When PdCo₂Ni in P2₁/m is calculated with PET-OMat-S (machine-learned potential), the polycrystalline shear modulus in the Voigt-Reuss-Hill approximation is 83.24 GPa, the Young's modulus E in the Hill approximation is 216.9 GPa, the Poisson's ratio (Hill) is 0.303, the aggregate compressional wave velocity VP is 5.497 km/s, the shear sound speed (polycrystalline) is 2.924 km/s and the θD^el is 424.1 K.
When AlBC in P6̄m2 is calculated with DFT (PBEsol), the formation energy is 0.18 eV/atom.
When Ti₂Ag in I4/mmm (-1.5% uniaxial strain parallel to [110]) is calculated with EAM (force field), the ΔE vs. the undeformed cell is 0.469 meV per atom and the axial stress under uniaxial loading (tensile positive) is -0.492 GPa.
When Rb₂Cs₂PCl in R3̄m is calculated with PBE+D3(BJ), the elastic stiffness constant C44 is 4.98 GPa, the Poisson's ratio (Hill) is 0.291, the aggregate compressional wave velocity VP is 2.319 km/s, the shear sound speed (polycrystalline) is 1.260 km/s and the θD^el is 117.3 K.
We ran PET-OMAD-S+D3(BJ) (machine-learned potential) on W₂Mo₂Se₇Te in Pm and found that its polycrystalline shear modulus in the Voigt-Reuss-Hill approximation is 47.48 GPa, its Young's modulus E in the Hill approximation is 116.8 GPa and its Poisson's ratio (Hill) is 0.230.
We ran DFT (LDA) on Ti₂CS₂ in I4/mmm (at 6 GPa) and found that its volume per atom is 14.6 A^3/atom.
We ran DFT (PBE) on SrMg₃ in P6₃/mmc ((0001) plane strained biaxially by +1.5%) and found that its D(E) averaged from about 0.2 eV below to about 0.2 eV above EF is 0.716 states/eV per atom and its half-trace of the in-plane stress tensor (compression negative) is 0.475 GPa.
We ran DFT (PBEsol) on TaVN₂ in P6̄m2 (+2% biaxial strain in (0001), no Poisson relaxation) and found that its lowest Γ-point phonon frequency excluding acoustic modes (imaginary reported as negative) is 215.2 cm-1.
When TiVMn in Imma is calculated with DFT (PBE), the formation energy is -0.24 eV/atom.
We ran DFT (r2SCAN) on RbScNiN₂ in P4̄m2 and found that its D(E) averaged from about 0.2 eV below to about 0.2 eV above EF is 0.122 states/eV per atom.
We ran BLYP on Hf₄ZrN₅ in I4/mmm and found that its D(E) averaged from about 0.2 eV below to about 0.2 eV above EF is 0.314 states/eV per atom.
When chromium(II) bromide (CrBr₂) in P4₂/mnm (at 3 GPa) is calculated with r2SCAN+rVV10, the D(E) averaged from about 0.2 eV below to about 0.2 eV above EF is 0.275 states/eV per atom, the spin polarization near the Fermi level is 100 % and the largest single-site spin moment (m_max) is 3.623 μB.
We ran DFT (PBE) on B20 iron monosilicide and found that its volume per atom is 11.1 A^3/atom.
We ran LAK on lanthanum hexaboride (LaB₆) in Pm3̄m (remark: without LO-TO splitting) and found that its maximum zone-center phonon frequency (no LO-TO splitting) is 1263 cm-1. In experiments on LaB6 (Pm-3m), the highest zone-centre phonon is 1242 cm⁻¹ (A1g mode, Raman).
We ran PET-MAD-S 1.6 (machine-learned potential) on LiPb₂O₆I in Fm3̄m ((111) plane strained biaxially by +1.5%) and found that its ΔE vs. the undeformed cell is 2.907 meV per atom and its half-trace of the in-plane stress tensor (compression negative) is 2.268 GPa.
We ran mBJ on CdMg4S5 in R3m and found that its calculated Eg^dir is 3.639 eV.